DFT results

Within r2SCAN shifted to the HSE06 gap, Ra2ScAmO6 (space group Fm-3m) is found to have a static index of refraction (electronic only) of 2.16, a high-frequency dielectric constant of 4.66, a 589 nm refractive index of 2.24, an Abbe number of 16, an absorption threshold for vertical transitions at α = 1 μm⁻¹ of 3.03 eV and a calculated absorption onset energy minus bandgap of 0.14 eV.